Calculated properties

Cu substituting for Al at the Σ3 (112)[1-10] symmetric tilt grain boundary in CsCl-type IrAl, one solute atom per 0.88 nm² by RPBE (remark: not checked against measurements) -> energy change on moving the solute from a substitutional site in bulk IrAl to the most stable segregation site -0.10 eV